Relaxed structures from a DFT study of the reaction N-H* + SiMe2Cl2 → N-SiMe2Cl* + HCl (first ligand exchange) on β-Si3N4(0001) with 6.0 NH2 and 6.0 NH per nm²

They can include metastable forms, forms that only their symmetry keeps from distorting, and reference structures, such as a clean host or a free molecule. Many lattices were held, and may come from another functional. Learned potentials proposed many of the starting structures, and made any amorphous part.

A slab (2 C, 2 Cl, 51 H, 69 N and 46 Si atoms), relaxed in r2SCAN+rVV10 with the first 60 atoms held:
170
Lattice="13.1581 0 0 -6.5791 11.3953 0 0 0 27.5" pbc="T T F"
H 10.907 0.976 6
H 6.859 1.361 6
H 1.971 1.461 6
H 4.328 4.775 6
H 0.28 5.159 6
H 8.55 5.26 6
H -2.251 8.573 6
H 6.859 8.958 6
H 1.971 9.058 6
H 4.546 1.866 6.36
H -0.657 2.727 6.36
H 9.269 3.005 6.359
H -2.033 5.664 6.36
H 5.922 6.525 6.36
H 2.689 6.803 6.359
H 4.546 9.463 6.36
H -0.657 10.323 6.36
H -3.89 10.602 6.359
N 8.772 0 7.197
Si 10.487 0.212 7.197
Si 7.731 1.379 7.197
Si 1.52 2.207 7.197
N -0.203 2.392 7.197
N 4.609 2.426 7.197
N 8.752 2.779 7.197
N 2.193 3.798 7.197
Si 3.908 4.011 7.197
Si 1.152 5.177 7.197
Si 8.099 6.006 7.197
N -1.97 6.225 7.197
N 6.376 6.191 7.197
N 2.173 6.577 7.197
N -4.386 7.597 7.197
Si -2.672 7.809 7.197
Si 7.731 8.975 7.197
Si 1.52 9.804 7.197
N -0.203 9.989 7.197
N 4.609 10.023 7.197
N -4.406 10.375 7.197
N 4.386 0 8.649
N 10.985 1.02 8.649
N 1.97 1.372 8.649
N 6.783 1.406 8.649
Si 5.059 1.591 8.649
Si -1.152 2.42 8.649
Si 9.251 3.586 8.649
N -2.193 3.799 8.649
N 4.406 4.818 8.649
N 0.203 5.205 8.649
N 8.549 5.171 8.649
Si -1.52 5.389 8.649
Si 5.427 6.218 8.649
Si 2.672 7.384 8.649
N 4.386 7.597 8.649
N -2.173 8.617 8.649
N 1.97 8.969 8.649
N 6.782 9.003 8.649
Si 5.059 9.188 8.649
Si -1.152 10.017 8.649
Si -3.908 11.183 8.649
N 8.773 0 10.131
Si 10.494 0.201 10.101
Si 7.739 1.39 10.101
Si 1.506 2.208 10.102
N -0.219 2.391 10.094
N 4.618 2.413 10.095
N 8.76 2.792 10.094
N 2.193 3.798 10.13
Si 3.914 3.999 10.102
Si 1.159 5.189 10.101
Si 8.085 6.006 10.102
N -1.963 6.211 10.093
N 6.36 6.191 10.094
N 2.18 6.591 10.094
N -4.386 7.596 10.13
Si -2.665 7.797 10.1
Si 7.739 8.987 10.101
Si 1.507 9.805 10.101
N -0.218 9.99 10.094
N 4.617 10.01 10.093
N -4.398 10.389 10.094
N 4.387 0 11.65
N 10.993 1.003 11.555
N 1.954 1.375 11.555
N 6.796 1.417 11.557
Si 5.076 1.588 11.558
Si -1.162 2.409 11.556
Si 9.245 3.601 11.556
N -2.194 3.798 11.646
N 4.411 4.801 11.555
N 0.214 5.217 11.553
N 8.529 5.173 11.555
Si -1.505 5.385 11.555
Si 5.415 6.207 11.556
Si 2.666 7.399 11.556
N 4.385 7.597 11.646
N -2.168 8.601 11.552
N 1.953 8.973 11.554
N 6.794 9.016 11.554
Si 5.075 9.184 11.554
Si -1.162 10.005 11.555
Si -3.911 11.197 11.557
N -0.156 2.421 12.937
N 4.566 2.454 12.941
N 8.753 2.725 12.939
N 6.418 6.215 12.94
N -2.021 6.251 12.935
N 2.171 6.523 12.937
N -0.154 10.015 12.938
N 4.566 10.049 12.937
N -4.405 10.32 12.938
Si 10.481 0.227 13.017
Si 7.726 1.361 13.018
Si 1.538 2.21 13.016
Si 3.898 4.027 13.018
Si 1.143 5.16 13.016
Si 8.113 6.005 13.018
Si -2.689 7.823 13.01
Si 7.722 8.959 13.016
Si 1.542 9.805 13.017
N 8.776 -0.001 13.182
N 2.194 3.798 13.175
N 8.767 7.594 13.174
H 4.135 1.822 13.618
H 9.515 2.675 13.618
H -0.488 3.11 13.615
H -2.441 5.619 13.619
H 2.93 6.473 13.619
H 6.083 6.897 13.621
H 4.142 9.412 13.613
H -3.647 10.267 13.621
H -0.487 10.707 13.613
N 10.919 1.132 14.422
N 6.724 1.283 14.428
N 2.106 1.378 14.422
N 4.328 4.934 14.426
N 0.136 5.08 14.416
N 8.681 5.177 14.425
N -2.245 8.737 14.41
N 6.722 8.887 14.426
N 2.108 8.974 14.419
H -0.539 5.822 14.541
H -1.256 8.942 14.48
H 1.798 0.423 14.553
H 11.897 1.355 14.551
H 6.049 2.025 14.558
H 8.373 4.224 14.564
H 5.306 5.141 14.572
H 1.828 8.017 14.579
H 6.054 9.634 14.557
H 10.49 0.818 15.282
H 7.228 1.083 15.282
H 2.04 1.911 15.279
H 3.879 4.622 15.278
H 0.635 4.903 15.279
H 8.631 5.715 15.281
H -2.592 8.336 15.273
H 7.227 8.685 15.279
H 2.15 9.509 15.275
H -0.051 9.381 16.248
Cl -1.598 6.473 17.199
C -0.23 9.362 17.326
Cl 1.702 6.841 17.386
H -1.222 9.782 17.514
H 0.514 10.004 17.807
Si -0.098 7.645 17.992
C -0.199 7.531 19.834
H -0.106 6.494 20.164
H -1.159 7.919 20.185
H 0.601 8.114 20.297

A slab (2 C, 2 Cl, 51 H, 69 N and 46 Si atoms), relaxed in r2SCAN+rVV10 with the first 60 atoms held:
170
Lattice="13.1581 0 0 -6.5791 11.3953 0 0 0 27.5" pbc="T T F"
H 10.907 0.976 6
H 6.859 1.361 6
H 1.971 1.461 6
H 4.328 4.775 6
H 0.28 5.159 6
H 8.55 5.26 6
H -2.251 8.573 6
H 6.859 8.958 6
H 1.971 9.058 6
H 4.546 1.866 6.36
H -0.657 2.727 6.36
H 9.269 3.005 6.359
H -2.033 5.664 6.36
H 5.922 6.525 6.36
H 2.689 6.803 6.359
H 4.546 9.463 6.36
H -0.657 10.323 6.36
H -3.89 10.602 6.359
N 8.772 0 7.197
Si 10.487 0.212 7.197
Si 7.731 1.379 7.197
Si 1.52 2.207 7.197
N -0.203 2.392 7.197
N 4.609 2.426 7.197
N 8.752 2.779 7.197
N 2.193 3.798 7.197
Si 3.908 4.011 7.197
Si 1.152 5.177 7.197
Si 8.099 6.006 7.197
N -1.97 6.225 7.197
N 6.376 6.191 7.197
N 2.173 6.577 7.197
N -4.386 7.597 7.197
Si -2.672 7.809 7.197
Si 7.731 8.975 7.197
Si 1.52 9.804 7.197
N -0.203 9.989 7.197
N 4.609 10.023 7.197
N -4.406 10.375 7.197
N 4.386 0 8.649
N 10.985 1.02 8.649
N 1.97 1.372 8.649
N 6.783 1.406 8.649
Si 5.059 1.591 8.649
Si -1.152 2.42 8.649
Si 9.251 3.586 8.649
N -2.193 3.799 8.649
N 4.406 4.818 8.649
N 0.203 5.205 8.649
N 8.549 5.171 8.649
Si -1.52 5.389 8.649
Si 5.427 6.218 8.649
Si 2.672 7.384 8.649
N 4.386 7.597 8.649
N -2.173 8.617 8.649
N 1.97 8.969 8.649
N 6.782 9.003 8.649
Si 5.059 9.188 8.649
Si -1.152 10.017 8.649
Si -3.908 11.183 8.649
N 8.772 0 10.128
Si 10.491 0.202 10.101
Si 7.738 1.39 10.101
Si 1.505 2.208 10.102
N -0.22 2.39 10.095
N 4.618 2.413 10.095
N 8.76 2.792 10.093
N 2.193 3.798 10.131
Si 3.914 3.997 10.101
Si 1.16 5.189 10.102
Si 8.085 6.006 10.101
N -1.962 6.21 10.094
N 6.36 6.19 10.095
N 2.181 6.592 10.095
N -4.385 7.595 10.129
Si -2.664 7.796 10.101
Si 7.742 8.985 10.099
Si 1.506 9.804 10.103
N -0.219 9.987 10.093
N 4.618 10.012 10.094
N -4.399 10.389 10.094
Si 5.08 9.182 11.546
N 4.386 -0.001 11.645
N 10.988 1.002 11.556
N 1.95 1.375 11.556
N 6.796 1.418 11.555
Si 5.077 1.585 11.556
Si -1.163 2.407 11.558
Si 9.245 3.6 11.556
N -2.193 3.797 11.648
N 4.41 4.801 11.555
N 0.215 5.216 11.555
N 8.53 5.173 11.555
Si -1.505 5.384 11.556
Si 5.416 6.205 11.556
Si 2.665 7.404 11.557
N -2.173 8.599 11.553
N 1.956 8.978 11.557
N 6.798 9.009 11.552
Si -1.165 10.002 11.553
Si -3.911 11.199 11.555
N 4.387 7.598 11.653
N -0.16 2.413 12.943
N 4.562 2.451 12.936
N 8.75 2.723 12.935
N 6.422 6.216 12.938
N -2.016 6.251 12.936
N 2.18 6.517 12.936
N -0.159 10.004 12.93
N 4.585 10.063 12.927
N -4.404 10.323 12.937
Si 10.476 0.23 13.02
Si 7.722 1.359 13.021
Si 1.536 2.205 13.021
Si 3.895 4.022 13.015
Si 1.143 5.159 13.018
Si 8.118 6.005 13.018
Si -2.679 7.823 13.02
Si 7.729 8.959 13.012
Si 1.53 9.808 13.029
N 2.191 3.796 13.181
N 8.771 7.595 13.18
N 2.198 11.393 13.177
H 4.14 1.817 13.616
H 9.502 2.691 13.624
H -0.5 3.092 13.627
H -2.424 5.618 13.626
H 2.943 6.453 13.612
H 6.076 6.885 13.626
H -3.64 10.266 13.614
H -0.513 10.651 13.636
H 4.34 9.417 13.669
N 10.908 1.108 14.441
N 6.721 1.288 14.418
N 2.109 1.375 14.424
N 4.335 4.927 14.424
N 0.146 5.099 14.429
N 8.678 5.173 14.424
N -2.246 8.73 14.419
N 6.731 8.91 14.435
H 1.712 8.003 14.523
N 1.892 8.999 14.504
H 1.819 0.415 14.557
H 11.879 1.326 14.613
H 6.031 2.009 14.569
H 8.359 4.224 14.569
H 5.32 5.115 14.558
H -0.509 5.858 14.565
H -1.267 8.925 14.582
H 6.179 9.739 14.614
H 2.744 9.208 15.004
H 10.41 0.855 15.284
H 7.163 0.993 15.277
H 2.057 1.905 15.284
H 3.909 4.584 15.276
H 0.653 4.9 15.282
H 8.651 5.712 15.279
H -2.701 8.45 15.278
H 7.254 8.654 15.264
H 1.455 10.622 16.293
Cl -1.767 10.958 17.139
C 1.391 10.798 17.371
Cl -0.207 8.041 17.48
H 7.98 0.477 17.581
H 2.271 10.345 17.839
Si -0.156 10.03 18.02
C -0.343 10.129 19.857
H -1.264 9.641 20.183
H -0.373 11.173 20.181
H 0.499 9.636 20.349

A slab (2 C, 2 Cl, 51 H, 69 N and 46 Si atoms), relaxed in r2SCAN+rVV10 with the first 60 atoms held:
170
Lattice="13.1581 0 0 -6.5791 11.3953 0 0 0 27.5" pbc="T T F"
H 10.907 0.976 6
H 6.859 1.361 6
H 1.971 1.461 6
H 4.328 4.775 6
H 0.28 5.159 6
H 8.55 5.26 6
H -2.251 8.573 6
H 6.859 8.958 6
H 1.971 9.058 6
H 4.546 1.866 6.36
H -0.657 2.727 6.36
H 9.269 3.005 6.359
H -2.033 5.664 6.36
H 5.922 6.525 6.36
H 2.689 6.803 6.359
H 4.546 9.463 6.36
H -0.657 10.323 6.36
H -3.89 10.602 6.359
N 8.772 0 7.197
Si 10.487 0.212 7.197
Si 7.731 1.379 7.197
Si 1.52 2.207 7.197
N -0.203 2.392 7.197
N 4.609 2.426 7.197
N 8.752 2.779 7.197
N 2.193 3.798 7.197
Si 3.908 4.011 7.197
Si 1.152 5.177 7.197
Si 8.099 6.006 7.197
N -1.97 6.225 7.197
N 6.376 6.191 7.197
N 2.173 6.577 7.197
N -4.386 7.597 7.197
Si -2.672 7.809 7.197
Si 7.731 8.975 7.197
Si 1.52 9.804 7.197
N -0.203 9.989 7.197
N 4.609 10.023 7.197
N -4.406 10.375 7.197
N 4.386 0 8.649
N 10.985 1.02 8.649
N 1.97 1.372 8.649
N 6.783 1.406 8.649
Si 5.059 1.591 8.649
Si -1.152 2.42 8.649
Si 9.251 3.586 8.649
N -2.193 3.799 8.649
N 4.406 4.818 8.649
N 0.203 5.205 8.649
N 8.549 5.171 8.649
Si -1.52 5.389 8.649
Si 5.427 6.218 8.649
Si 2.672 7.384 8.649
N 4.386 7.597 8.649
N -2.173 8.617 8.649
N 1.97 8.969 8.649
N 6.782 9.003 8.649
Si 5.059 9.188 8.649
Si -1.152 10.017 8.649
Si -3.908 11.183 8.649
N 8.773 0 10.13
Si 10.495 0.207 10.101
Si 7.743 1.396 10.098
Si 1.506 2.207 10.101
N -0.219 2.393 10.092
N 4.619 2.412 10.088
N 8.762 2.797 10.094
N 2.191 3.799 10.123
Si 3.913 3.999 10.108
Si 1.157 5.185 10.1
Si 8.085 6.009 10.101
N -1.96 6.213 10.093
N 6.359 6.188 10.099
N 2.173 6.594 10.095
N -4.388 7.6 10.122
Si -2.668 7.796 10.099
Si 7.732 8.988 10.11
Si 1.509 9.81 10.09
N -0.214 9.979 10.097
N 4.605 10.008 10.1
N -4.402 10.389 10.095
N 10.965 1.029 11.547
N 6.805 1.416 11.549
Si 5.083 1.568 11.535
Si 2.68 7.396 11.543
N 1.957 1.377 11.551
Si -1.163 2.416 11.553
Si 9.253 3.617 11.552
N -2.186 3.81 11.644
N 4.398 4.795 11.569
N 0.224 5.241 11.56
N 8.531 5.184 11.555
Si -1.499 5.396 11.56
Si 5.411 6.195 11.559
N 4.384 7.589 11.622
N -2.16 8.587 11.555
N 1.964 8.981 11.56
N 6.788 9.015 11.569
Si 5.066 9.184 11.565
Si -1.165 9.99 11.554
Si -3.909 11.2 11.555
N -2.184 11.378 11.631
N -0.146 2.421 12.926
N 4.564 2.412 12.902
N 8.762 2.747 12.933
N 6.411 6.225 12.94
N -2.01 6.253 12.947
N -4.389 10.332 12.943
Si 10.492 0.235 13.018
Si 7.718 1.405 13.023
Si 1.551 2.217 13.017
Si 3.922 3.974 13.044
Si 1.152 5.153 13.02
Si 8.101 6.014 13.022
N 2.187 6.543 12.965
Si -2.693 7.819 13.017
Si 7.736 8.975 13.03
Si 1.53 9.878 12.963
N -0.158 10.004 12.956
N 4.537 10.042 12.952
N 2.205 3.811 13.15
N 8.765 7.595 13.135
N 8.775 0.028 13.192
H 4.194 1.786 13.615
H 9.51 2.708 13.626
H -0.489 3.085 13.622
H -2.445 5.619 13.621
H 2.978 6.486 13.612
H -3.612 10.261 13.603
H -0.503 10.694 13.627
H 5.208 9.835 13.714
H 5.922 6.548 13.774
H 1.755 7.9 14.12
N 10.952 1.121 14.418
N 2.124 1.416 14.423
N 6.72 1.353 14.41
N 0.157 5.086 14.422
N 8.66 5.198 14.436
N -2.301 8.731 14.421
H 3.07 8.798 14.36
N 2.029 8.873 14.411
H 11.932 1.336 14.54
N 6.792 9.188 14.45
H 1.866 0.46 14.612
H 6.033 2.076 14.57
H 8.354 4.246 14.585
N 4.483 4.533 14.552
H 5.491 4.603 14.628
H -0.551 5.796 14.55
H -1.348 8.975 14.639
H 6.268 8.454 14.925
H 4.1 5.336 15.043
H 7.152 9.852 15.121
H 10.527 0.813 15.281
H 7.121 1.005 15.269
H 2.252 1.974 15.254
H 0.635 4.857 15.283
H 8.582 5.745 15.286
H -2.817 8.486 15.256
Cl 4.447 7.464 15.708
Si 1.762 9.095 16.196
H 3.985 10.145 16.308
Cl -0.018 10.159 16.422
H 0.418 7.093 16.557
H 2.152 6.745 16.84
C 3.07 10.199 16.899
C 1.353 7.473 16.979
H 2.71 11.229 16.965
H 3.323 9.861 17.908
H 1.194 7.63 18.05

A slab (2 C, 2 Cl, 51 H, 69 N and 46 Si atoms), relaxed in r2SCAN+rVV10 with the first 60 atoms held:
170
Lattice="13.1581 0 0 -6.5791 11.3953 0 0 0 27.5" pbc="T T F"
H 10.907 0.976 6
H 6.859 1.361 6
H 1.971 1.461 6
H 4.328 4.775 6
H 0.28 5.159 6
H 8.55 5.26 6
H -2.251 8.573 6
H 6.859 8.958 6
H 1.971 9.058 6
H 4.546 1.866 6.36
H -0.657 2.727 6.36
H 9.269 3.005 6.359
H -2.033 5.664 6.36
H 5.922 6.525 6.36
H 2.689 6.803 6.359
H 4.546 9.463 6.36
H -0.657 10.323 6.36
H -3.89 10.602 6.359
N 8.772 0 7.197
Si 10.487 0.212 7.197
Si 7.731 1.379 7.197
Si 1.52 2.207 7.197
N -0.203 2.392 7.197
N 4.609 2.426 7.197
N 8.752 2.779 7.197
N 2.193 3.798 7.197
Si 3.908 4.011 7.197
Si 1.152 5.177 7.197
Si 8.099 6.006 7.197
N -1.97 6.225 7.197
N 6.376 6.191 7.197
N 2.173 6.577 7.197
N -4.386 7.597 7.197
Si -2.672 7.809 7.197
Si 7.731 8.975 7.197
Si 1.52 9.804 7.197
N -0.203 9.989 7.197
N 4.609 10.023 7.197
N -4.406 10.375 7.197
N 4.386 0 8.649
N 10.985 1.02 8.649
N 1.97 1.372 8.649
N 6.783 1.406 8.649
Si 5.059 1.591 8.649
Si -1.152 2.42 8.649
Si 9.251 3.586 8.649
N -2.193 3.799 8.649
N 4.406 4.818 8.649
N 0.203 5.205 8.649
N 8.549 5.171 8.649
Si -1.52 5.389 8.649
Si 5.427 6.218 8.649
Si 2.672 7.384 8.649
N 4.386 7.597 8.649
N -2.173 8.617 8.649
N 1.97 8.969 8.649
N 6.782 9.003 8.649
Si 5.059 9.188 8.649
Si -1.152 10.017 8.649
Si -3.908 11.183 8.649
Si 10.497 0.201 10.104
Si 7.744 1.395 10.1
Si 1.505 2.211 10.099
N -0.222 2.389 10.094
N 4.623 2.417 10.087
N 8.765 2.793 10.095
N 2.189 3.802 10.121
Si 3.91 4 10.106
Si 1.156 5.189 10.102
Si 8.083 6.008 10.101
N -1.961 6.21 10.094
N 6.357 6.186 10.1
N 2.173 6.598 10.099
N -4.387 7.597 10.12
Si -2.668 7.794 10.098
Si 7.736 8.987 10.108
Si 1.505 9.808 10.094
N -0.216 9.982 10.096
N 4.611 10.006 10.102
N -4.401 10.39 10.088
N 2.195 11.394 10.138
N 1.958 1.385 11.546
Si 5.084 1.576 11.535
Si -1.178 9.995 11.547
Si -3.908 11.209 11.539
N 10.98 1.004 11.562
N 6.807 1.419 11.555
Si -1.162 2.408 11.558
Si 9.252 3.614 11.552
N -2.186 3.803 11.647
N 4.392 4.796 11.566
N 0.221 5.235 11.561
N 8.527 5.179 11.554
Si -1.502 5.393 11.56
Si 5.407 6.193 11.559
Si 2.674 7.4 11.552
N 4.383 7.591 11.635
N -2.164 8.588 11.552
N 1.946 8.98 11.571
N 6.799 9.017 11.566
Si 5.084 9.176 11.56
N -2.186 11.39 11.617
N -0.147 2.421 12.932
N 4.559 2.419 12.904
N 8.77 2.736 12.933
N 6.406 6.206 12.941
N -2.017 6.255 12.943
N -0.178 10.027 12.947
N 4.53 10.036 12.933
N -4.389 10.343 12.91
Si 10.489 0.227 13.034
Si 7.717 1.403 13.031
Si 1.552 2.212 13.018
Si 3.914 3.983 13.044
Si 1.15 5.155 13.022
Si 8.098 6.012 13.019
N 2.168 6.549 12.962
Si -2.706 7.821 13.015
Si 7.745 8.99 13.042
Si 1.506 9.878 12.97
N 8.752 7.593 13.135
N 8.77 0.02 13.225
N 2.199 3.809 13.158
H 4.185 1.79 13.613
H 9.514 2.711 13.63
H -0.48 3.103 13.615
H -2.454 5.624 13.617
H -3.658 10.329 13.619
H -0.529 10.717 13.614
H 2.922 6.551 13.652
H 5.933 6.613 13.747
H 4.646 9.495 13.788
H 1.439 7.945 14.218
N 10.965 1.111 14.429
N 2.119 1.4 14.421
N 6.712 1.363 14.415
N 0.154 5.095 14.425
N 8.667 5.196 14.43
N -2.316 8.724 14.414
H 11.942 1.364 14.507
N 1.834 8.872 14.481
H 1.832 0.456 14.631
H 6.021 2.087 14.557
H 8.351 4.249 14.591
N 4.47 4.559 14.552
H 5.474 4.69 14.609
H -0.568 5.79 14.553
H 2.855 8.605 14.561
H -1.377 8.997 14.643
N 6.98 9.193 14.553
H 6.509 10.081 14.681
H 4.045 5.347 15.026
H 6.416 8.471 14.989
H 2.251 1.965 15.249
H -2.895 8.59 15.231
H 10.587 0.794 15.309
H 7.119 1.05 15.284
H 0.614 4.837 15.287
H 8.618 5.75 15.276
Cl 4.376 7.621 15.522
Si 1.516 9.217 16.244
Cl -0.282 10.208 16.476
H 9.144 0.006 16.56
H 3.796 10.091 16.588
H 0.45 7.056 16.651
C 2.79 10.384 16.892
H 2.197 6.989 17.014
C 1.293 7.596 17.093
H 2.745 10.378 17.986
H 1.064 7.77 18.147

A slab (2 C, 2 Cl, 51 H, 69 N and 46 Si atoms), relaxed in r2SCAN+rVV10 with the first 60 atoms held:
170
Lattice="13.1581 0 0 -6.5791 11.3953 0 0 0 27.5" pbc="T T F"
H 10.907 0.976 6
H 6.859 1.361 6
H 1.971 1.461 6
H 4.328 4.775 6
H 0.28 5.159 6
H 8.55 5.26 6
H -2.251 8.573 6
H 6.859 8.958 6
H 1.971 9.058 6
H 4.546 1.866 6.36
H -0.657 2.727 6.36
H 9.269 3.005 6.359
H -2.033 5.664 6.36
H 5.922 6.525 6.36
H 2.689 6.803 6.359
H 4.546 9.463 6.36
H -0.657 10.323 6.36
H -3.89 10.602 6.359
N 8.772 0 7.197
Si 10.487 0.212 7.197
Si 7.731 1.379 7.197
Si 1.52 2.207 7.197
N -0.203 2.392 7.197
N 4.609 2.426 7.197
N 8.752 2.779 7.197
N 2.193 3.798 7.197
Si 3.908 4.011 7.197
Si 1.152 5.177 7.197
Si 8.099 6.006 7.197
N -1.97 6.225 7.197
N 6.376 6.191 7.197
N 2.173 6.577 7.197
N -4.386 7.597 7.197
Si -2.672 7.809 7.197
Si 7.731 8.975 7.197
Si 1.52 9.804 7.197
N -0.203 9.989 7.197
N 4.609 10.023 7.197
N -4.406 10.375 7.197
N 4.386 0 8.649
N 10.985 1.02 8.649
N 1.97 1.372 8.649
N 6.783 1.406 8.649
Si 5.059 1.591 8.649
Si -1.152 2.42 8.649
Si 9.251 3.586 8.649
N -2.193 3.799 8.649
N 4.406 4.818 8.649
N 0.203 5.205 8.649
N 8.549 5.171 8.649
Si -1.52 5.389 8.649
Si 5.427 6.218 8.649
Si 2.672 7.384 8.649
N 4.386 7.597 8.649
N -2.173 8.617 8.649
N 1.97 8.969 8.649
N 6.782 9.003 8.649
Si 5.059 9.188 8.649
Si -1.152 10.017 8.649
Si -3.908 11.183 8.649
Si 10.493 0.202 10.102
Si 7.74 1.389 10.103
Si 1.506 2.208 10.1
N -0.219 2.388 10.093
N 4.622 2.414 10.095
N 8.762 2.791 10.093
N 2.193 3.797 10.127
Si 3.915 3.999 10.105
Si 1.157 5.185 10.099
Si 8.087 6.005 10.105
N -1.965 6.21 10.095
N 6.36 6.196 10.1
N 2.176 6.589 10.089
N -4.387 7.6 10.133
Si -2.662 7.797 10.104
Si 7.741 8.988 10.089
Si 1.506 9.803 10.104
N -0.218 9.986 10.095
N 4.614 10.008 10.094
N -4.397 10.388 10.094
N 2.196 11.393 10.134
N 0.211 5.22 11.55
Si 2.659 7.394 11.547
N 6.786 9.03 11.55
Si 5.058 9.175 11.546
Si -3.897 11.208 11.546
N 4.395 0.003 11.641
N 11.006 0.986 11.559
N 1.952 1.371 11.55
N 6.806 1.414 11.558
Si 5.09 1.591 11.557
Si -1.159 2.404 11.556
Si 9.246 3.601 11.557
N 10.966 3.791 11.646
N 4.405 4.803 11.558
N 8.541 5.179 11.556
Si -1.508 5.38 11.558
Si 5.412 6.203 11.562
N 4.377 7.594 11.639
N -2.165 8.597 11.559
N 1.947 8.971 11.564
Si -1.16 10.005 11.558
N -0.146 2.422 12.931
N 4.585 2.459 12.932
N 8.759 2.718 12.933
N -2.016 6.241 12.944
N 6.426 6.239 12.928
N 2.189 6.503 12.932
Si 7.787 8.946 12.94
N -0.165 10.023 12.945
N -4.376 10.322 12.934
Si 10.475 0.231 13.027
Si 7.725 1.363 13.034
Si 1.549 2.209 13.014
Si 3.906 4.018 13.03
Si 1.14 5.146 13.01
Si 8.112 5.989 13.035
Si -2.664 7.815 13.028
Si 1.523 9.81 13.032
N 4.55 10.019 12.963
N 2.195 3.795 13.155
N -4.382 7.589 13.166
N 2.198 11.387 13.193
H 4.218 1.83 13.645
H 9.503 2.696 13.632
H -0.476 3.12 13.601
H -2.441 5.618 13.635
H 2.99 6.373 13.559
H 4.003 9.391 13.562
H -3.585 10.219 13.578
H -0.516 10.687 13.636
H 5.988 6.53 13.802
H 1.895 7.891 14.128
H 5.905 9.702 14.116
N 10.958 1.138 14.4
N 6.732 1.291 14.43
N 2.129 1.392 14.412
N 4.264 4.904 14.447
N 0.142 5.066 14.411
N 8.663 5.182 14.446
N -2.275 8.731 14.43
N 2.033 8.879 14.388
N 6.766 9.191 14.426
H 1.914 0.417 14.549
H 11.929 1.407 14.473
H 8.359 4.22 14.534
H 6.108 2.055 14.642
H -0.53 5.803 14.575
H -1.31 8.964 14.621
H 5.17 5.163 14.816
H 6.489 8.318 15
H 7.274 9.781 15.082
H 3.616 4.784 15.214
H 10.576 0.843 15.286
H 7.13 0.882 15.265
H 2.135 1.916 15.276
H 0.61 4.79 15.263
H 8.375 5.693 15.279
H -2.725 8.402 15.276
Si 2.02 9.032 16.09
Cl 6.151 6.906 16.201
H 1.565 6.641 16.42
H 4.21 10.142 16.388
H 3.306 7.014 16.568
H 2.86 11.304 16.579
Cl 0.14 9.729 16.734
C 2.293 7.354 16.817
C 3.199 10.285 16.783
H 2.199 7.372 17.905
H 3.246 10.17 17.87
